formula, case, theory, remark, 0 K thermochemical limit for the reaction [eV]
the gas-phase dissociative ionization e⁻ + HfOF2 → HfF2 + O⁺ + 2 e⁻, -, CCSD(T)//ωB97X-D3(BJ), not checked against measurements; the spin-orbit correction may lower a closed shell slightly too much, 20.25
gas-phase dissociative ionization e⁻ + Si(OMe)3 → Si(OMe)2⁺ + OCH3 + 2 e⁻, -, r2SCAN-D4//ωB97X-D3(BJ), not checked against measurements, 11.16
the gas-phase dissociative electron attachment e⁻ + Si(allyl)(OMe)3 → Si(OMe)3⁻ + allyl, -, ωB97M-V//ωB97X-D3(BJ), not checked against measurements, 1.99
electron-induced dipolar dissociation of gaseous VOBr2 into O⁻ and VBr2⁺, -, r2SCAN-D4//ωB97X-D3(BJ), not checked against measurements, 13.31
"dissociative electron ionisation of an isolated TaF2Cl2 molecule giving neutral TaFCl2, F⁺ and 2 outgoing electrons", -, B2GP-PLYP-D3(BJ)//ωB97X-D3(BJ), not checked against measurements; a ground state's spin is unsure, 23.22
gas-phase dissociative ionization e⁻ + SiPhF2 → SiF2 + Ph⁺ + 2 e⁻, -, ωB97M-V//ωB97X-D3(BJ), not checked against measurements, 10.10
the gas-phase ion-pair formation e⁻ + SeO(OH) → SeO⁺ + OH⁻ + e⁻, -, B2GP-PLYP-D3(BJ)//ωB97X-D3(BJ), not checked against measurements, 10.63
electron-induced ion-pair dissociation of gaseous InH3(NH3) into NH3⁺ and InH3⁻, -, B2GP-PLYP-D3(BJ)//ωB97X-D3(BJ), not checked against measurements, 10.30
gas-phase dissociative electron attachment e⁻ + BCl3(NHMe2) → BCl2(NHMe2) + Cl⁻, -, r2SCAN-D4//ωB97X-D3(BJ), not checked against measurements, 1.21
polar dissociation of an isolated SiF(OH) molecule to SiF⁺ and OH⁻ by electron impact, -, PBE0-D3(BJ)//ωB97X-D3(BJ), not checked against measurements, 11.27
electron-induced dipolar dissociation of gaseous RhF(CO)3 into F⁻ and Rh(CO)3⁺, -, PBE0-D3(BJ)//ωB97X-D3(BJ), not checked against measurements, 8.43
dissociative electron attachment to gas-phase (COF)2 giving OCFCO⁻ (a weakly bound complex of fragments) + F, parent molecule: oxalyl fluoride, CCSD(T)//ωB97X-D3(BJ), not checked against measurements, 2.42
gas-phase dissociative ionization e⁻ + AlH2Et → AlHEt⁺ + H + 2 e⁻, -, CCSD(T)//ωB97X-D3(BJ), not checked against measurements, 10.12
"dissociative electron ionisation of an isolated FNO molecule giving neutral NF, O⁺ and 2 outgoing electrons", -, PBE0-D3(BJ)//ωB97X-D3(BJ), not checked against measurements, 19.44
"dissociative electron ionisation of an isolated Mo(O)HCl molecule giving neutral MoHCl, O⁺ and 2 outgoing electrons", -, PBE0-D3(BJ)//ωB97X-D3(BJ), not checked against measurements, 20.23
gas-phase dissociative electron attachment e⁻ + HiPr-fmd → (CH3)2CHNHCHNC(CH3)2⁻ + H, "parent molecule: N,N'-diisopropylformamidine", r2SCAN-D4//ωB97X-D3(BJ), not checked against measurements, 3.36
gas-phase ion-pair formation e⁻ + nHexNH2 → CH3CH2CH2CH2CH2CH2⁺ (rearranged) + NH2⁻ + e⁻, parent molecule: hexylamine, B2GP-PLYP-D3(BJ)//ωB97X-D3(BJ), not checked against measurements, 9.72
gas-phase dissociative ionization e⁻ + Ta(vinyl)F4 → TaF4 + C2H3⁺ + 2 e⁻, -, PBE0-D3(BJ)//ωB97X-D3(BJ), not checked against measurements, 12.02
electron-induced dipolar dissociation of gaseous BiCl3 into Cl⁻ and BiCl2⁺, -, PBE0-D3(BJ)//ωB97X-D3(BJ), not checked against measurements, 7.92
"e + TaCl5(CO) → Cl + TaCl4(CO)+ + 2e (dissociative ionization, gas phase)", -, B2GP-PLYP-D3(BJ)//ωB97X-D3(BJ), not checked against measurements, 10.73
gas-phase ion-pair formation e⁻ + YCl2(OEt) → YCl(OEt)⁺ + Cl⁻ + e⁻, -, CCSD(T)//ωB97X-D3(BJ), not checked against measurements, 7.74
"dissociative electron ionisation of an isolated SO3 molecule giving neutral SO2, O⁺ and 2 outgoing electrons", -, ωB97M-V//ωB97X-D3(BJ), not checked against measurements, 17.21
the gas-phase ion-pair formation e⁻ + IO2 → IO⁺ + O⁻ + e⁻, -, ωB97M-V//ωB97X-D3(BJ), not checked against measurements, 10.54
gas-phase dissociative ionization e⁻ + AlCl3(thf) → AlCl3 + THF⁺ + 2 e⁻, thf: tetrahydrofuran, r2SCAN-D4//ωB97X-D3(BJ), not checked against measurements, 10.50